| crystal | case | theory | remark | equilibrium charge state over the entire bandgap of amorphous Si3N4 [e] |
|---|---|---|---|---|
| regular Si atom (as a self-trapping site) near the interface of SiO2 on Si3N4 | d = 0.8 Å from interface 2 into a-SiO2, first shell 1 N / 3 O | DFT (r2SCAN) | one site in one model; shallow levels aren't counted | 0.00 |